Computed values

Calculations on the (10-10) surface of CoF3 (cobalt trifluoride) (R-3c) (4.4 Å film) with DFT (PBE) (remark: not the ground state) yield a ⟨dNN⟩ of 1.861 Å, a distance between the top and bottom atomic planes of the slab of 4.997 Å and a smallest interatomic separation of 1.729 Å.